DFT-r2SCAN gives YCu2 [Imma] a dω/dP of the highest-frequency phonon of 3.1 cm-1/GPa, a mode Grüneisen parameter γ of the highest optical phonon of 1.26, a minimum mode Grüneisen parameter γ_min (ω ≥ 50 cm-1) of 0.2 and a K of 84 GPa. DFT-r2SCAN gives orthorhombic Y2Ni2Ga [No. 71] a dω/dP of the highest-frequency phonon of 4.6 cm-1/GPa, a mode Grüneisen parameter γ of the highest optical phonon of 2.18, a minimum mode Grüneisen parameter γ_min (ω ≥ 50 cm-1) of 0.6 and a K of 98 GPa. DFT-r2SCAN gives tetragonal Zr2Co2In [No. 127] a dω/dP of the highest-frequency phonon of 2.6 cm-1/GPa, a mode Grüneisen parameter γ of the highest optical phonon of 1.23, a minimum mode Grüneisen parameter γ_min (ω ≥ 50 cm-1) of 1.09 and a K of 122 GPa. DFT-r2SCAN predicts that tetragonal RhGa3 [No. 136] has a dω/dP of the highest-frequency phonon of 7.4 cm-1/GPa, a mode Grüneisen parameter γ of the highest optical phonon of 2.56, a minimum mode Grüneisen parameter γ_min (ω ≥ 50 cm-1) of -2.5 and a K of 104 GPa. DFT-r2SCAN gives tetragonal Sc5Sb4S [No. 139] a dω/dP of the highest-frequency phonon of 7.2 cm-1/GPa, a mode Grüneisen parameter γ of the highest optical phonon of 1.74, a minimum mode Grüneisen parameter γ_min (ω ≥ 50 cm-1) of 0.1 and a K of 73 GPa. r²SCAN+U predicts that columbite-type nickel(II) niobate has a dω/dP of the highest-frequency phonon of 3.3 cm-1/GPa, a mode Grüneisen parameter γ of the highest optical phonon of 0.63, a minimum mode Grüneisen parameter γ_min (ω ≥ 50 cm-1) of -0.54 and a K of 166 GPa. r²SCAN+rVV10 gives orthorhombic RbLiCl2 [No. 63] a dω/dP of the highest-frequency phonon of 19.1 cm-1/GPa, a mode Grüneisen parameter γ of the highest optical phonon of 1.08, a minimum mode Grüneisen parameter γ_min (ω ≥ 50 cm-1) of 0.7 and a K of 22 GPa. DFT-r2SCAN predicts that tetragonal PrBi2O4I [No. 123] has a dω/dP of the highest-frequency phonon of 4.7 cm-1/GPa, a mode Grüneisen parameter γ of the highest optical phonon of 0.57, a minimum mode Grüneisen parameter γ_min (ω ≥ 50 cm-1) of 0.38 and a K of 62 GPa. DFT-r2SCAN predicts that YCr2Al20 [Fd-3m] has a dω/dP of the highest-frequency phonon of 7.0 cm-1/GPa, a mode Grüneisen parameter γ of the highest optical phonon of 1.55, a minimum mode Grüneisen parameter γ_min (ω ≥ 50 cm-1) of 0.6 and a K of 93 GPa. DFT-r2SCAN predicts that L12 Ni3Sn [No. 221] has a dω/dP of the highest-frequency phonon of 3.2 cm-1/GPa, a mode Grüneisen parameter γ of the highest optical phonon of 2.33, a minimum mode Grüneisen parameter γ_min (ω ≥ 50 cm-1) of 2.2 and a K of 187 GPa. DFT-r2SCAN gives tetragonal Tb2Pd2Pb [No. 127] a dω/dP of the highest-frequency phonon of 3.0 cm-1/GPa, a mode Grüneisen parameter γ of the highest optical phonon of 1.70, a minimum mode Grüneisen parameter γ_min (ω ≥ 50 cm-1) of 1.5 and a K of 91 GPa. r²SCAN+rVV10 predicts that CdGaSbSe [R3m] has a dω/dP of the highest-frequency phonon of 5.6 cm-1/GPa, a mode Grüneisen parameter γ of the highest optical phonon of 1.34, a minimum mode Grüneisen parameter γ_min (ω ≥ 50 cm-1) of 1.1 and a K of 54 GPa.